Simulation summary

CaPt4Pb2 in I4/mcm
functional: r2SCAN
net moment: 0.00 μB per atom

BiCrTeO6 in P-31c
functional: PBE
net moment: 0.00 μB per atom

Np2Se5 in P42/nmc
functional: r2SCAN
net moment: 1.00 μB per atom

MnMo2O4 in I41/amd
functional: r²SCAN+U
net moment: 0.00 μB per atom

KSc(SO4)2 in C2/m
functional: PBE0
net moment: 0.00 μB per atom

PbYCl5 in P-1
functional: r²SCAN+rVV10
net moment: 0.00 μB per atom

LaLu2O4Cl in Cmcm
functional: PBE
net moment: 0.00 μB per atom

LiOH in Ama2
functional: r²SCAN+rVV10
net moment: 0.00 μB per atom

SrLu3Ni2Ge6 in P6/mmm
functional: r2SCAN
net moment: 0.00 μB per atom

Bi2Ti2O5Se2 in I4/mmm
functional: HSE06
net moment: 0.00 μB per atom

GdRh2H3 in R-3m
functional: r2SCAN
net moment: 1.20 μB per atom

LiFeF4 in Pbcn
functional: r²SCAN+U
net moment: 0.00 μB per atom

LaAu2GaSi in I4mm
functional: r2SCAN
net moment: 0.00 μB per atom

rock-salt CsF in Fm-3m
functional: HSE06
net moment: 0.00 μB per atom

Ca2LaCu in Pnma
functional: PBE
net moment: 0.00 μB per atom

EuTcH8 in P4/nnc
functional: r2SCAN
net moment: 0.60 μB per atom